Formula & Case & Method & Remark & Cu 2p BE shift referenced to the copper-on-gallium defect with charge -2 [eV] \\
\hline
ZB AsGa & (Cu(Ga) + Te(As)) complex, charge -1, atom: Cu with 3 As at 2.34 Å and 1 Te at 2.56 Å, part of the defect & HSE06 ΔSCF on r²SCAN geometries & such values missed their lab check, which had only other elements; one k-point can split like atoms by about 0.3 eV & 0.41 \\